* Bi₈Se₇ (space group P-3m1, #164): r2SCAN+rVV10 cell volume per atom 30 Å3/atom
* Ba₁.₃Ca₀.₇CuO₃ (space group Immm, #71), random-alloy phase: r²SCAN cell volume per atom 15 Å3/atom